Simulation summary

DFT (PBEsol) run on α-quartz SiO2(10-10) with 7.6 vicinal SiOH/nm², band of the Si-O stretch of OH bonded to Si (mixed with the motion of the slab's own bonds; the 3rd highest in wavenumber of 3 such; one mode per cell) at the reacting site after the step O-H* + HfCl4 → O-HfCl3* + HCl, 1.3 nm² cell (remark: the product may have lower forms) finished: mean length of the stretching bonds = 1.650 Å